Calculated properties

Task: estimate the PET-MAD-S 1.6 (machine-learned potential) result for tetragonal ordered Na₀.₈Li₀.₂H (I4/mmm).
Answer: formation energy per atom -0.27 eV atom⁻¹

Task: estimate the LAK result for orthorhombic Na₂MgSe₂ (sodium magnesium selenide) (Ibam) (ε_[001] = +1.2%, uniaxial).
Answer: calculated band gap Eg 3.16 eV

Task: estimate the PBE result for orthorhombic ordered W₀.₂₅Mo₀.₇₅Se₀.₅Te₁.₅ (Imm2) (shear strain of +2.25% between the [001] and [100] directions) (remark: doubtful).
Answer: harmonic mean of the directional hole effective masses 0.747 mₑ

Q: What does PBE+D3(BJ) give for monoclinic ordered SnSe₀.₂₅Te₁.₇₅ (Pm)?
A: The V/N is 30.3 Å³ per atom.

Q: What does PBE give for Fe2Au3Ni3 (P-4m2)?
A: The near-Fermi-level density of states (DOS, window half-width ≈ 0.2 eV) is 1.069 states/eV per atom, the spin polarization near EF is -75.06 % and the largest local spin magnetic moment μ_spin is 3.129 Bohr magnetons.

Q: What does PBE give for orthorhombic Sc₅InN₆ (scandium indium nitride) (Cmmm)?
A: The average electron effective mass is 0.27 mₑ.

Q: What does PBEsol give for a sheet of LiSe4Br (remark: doubtful)?
A: The near-Fermi-level density of states (DOS, window half-width ≈ 0.2 eV) is 0.446 states/eV per atom.

Q: What does PBEsol give for CuAlAsCl (R3m) (+2.4% biaxial strain in the (0001) plane)?
A: The cell parameter a is 4.049 Å, the c-axis lattice parameter is 18.57 Å, the density ρ is 3.796 g/cc, the mean nearest-neighbour (NN) spacing is 2.325 Å, the d_min(Al–first shell) is 2.346 Å and the longest center-to-vertex distance in the Al coordination polyhedron is 2.431 Å.

Task: estimate the rev-vdW-DF2 result for monoclinic Ge₂BiSb₃Te₈ (Pm) (ε_biax = -1% in the (001) plane).
Answer: E(ε) − E(0) 1.417 meV atom⁻¹ and average in-plane stress (tensile positive) -0.715 GPa

Task: estimate the PBE+D3(BJ) result for tetragonal HgClI (P4̄m2).
Answer: cell parameter a 4.343 Å, c-axis lattice parameter 10.78 Å, density ρ 5.928 g/cc and mean nearest-neighbour (NN) spacing 2.686 Å

Task: estimate the r2SCAN result for rhombohedral InBGaAl₂As₅ (R3m) (at the lattice parameters of InBGaAl₂P₅).
Answer: calculated band gap Eg 0.00 eV

Q: What does LAK give for rock-salt tantalum carbide?
A: The near-Fermi-level density of states (DOS, window half-width ≈ 0.2 eV) is 0.289 states/eV per atom and the average Fermi velocity is 10.47 10⁵ m/s.